* β-phase Si3N4(0001) with surface group densities of 6.0 nm⁻² (NH2) and 6.0 nm⁻² (NH), reaction N-H* + Co(iPr-amd)2 → N-Co(iPr-amd)* + HiPr-amd (first ligand exchange; iPr-amd = N,N'-diisopropylacetamidinato), 1.50 nm² simulation cell: HSE06-D3(BJ)//r²SCAN+rVV10 (remark: not checked against measurements) energy required to desorb the gaseous product 0.98 eV
* clean TiO2 anatase (101), etch step *Ti + *OH + HBr(g) → *Ti-Br + H2O(g) (HBr turning OH into H2O; once the site has reacted with 1 HBr), lateral cell size: 1.16 nm²: rev-vdW-DF2//r²SCAN+rVV10 (remark: not checked against measurements; includes a rearrangement after desorption) E_des of the gaseous product 0.66 eV
* W(110) with 0.9 Br per nm² on its terrace, etch step *WBr4 + *Br → WBr5(g) (the W is an adatom, and takes Br from the terrace), 1.13 nm² cell: rev-vdW-DF2//r²SCAN+rVV10 (remark: not checked against measurements; its electronic state is in doubt; the open-shell product is less sure) desorption energy of the gaseous product from its lowest adsorbed form found 6.09 eV
* Ge(100)-(2×1), with one H on each dimer atom, reaction Ge-H* + SiH(NMe2)3 → Ge-SiH(NMe2)2* + HNMe2 (ligand exchange on a hydrogen-ended surface), 1.28 nm² cell: RPBE//r²SCAN+rVV10 (remark: not checked against measurements; includes a rearrangement after desorption) energy required to desorb the gaseous product -0.69 eV